We ran r2SCAN0 on K2CaTiSe4 (P-1, No. 2) (ordered, space group P2/m) and found that its calculated band gap E_g is 1.78 eV.
When Nb4W2Si3Ge (Immm, No. 71) is calculated with SOGGA, the calculated band gap E_g is 0.00 eV.
When GeSi2C2Sn (I-4m2, No. 119) is calculated with vdW-DF-cx, the calculated band gap E_g is 0.00 eV.
When CaCoNiGe2 (I-4m2, No. 119) ((001) biaxial strain, ε = -1%) is calculated with hybrid DFT (HSE06), the calculated band gap E_g is 0.00 eV.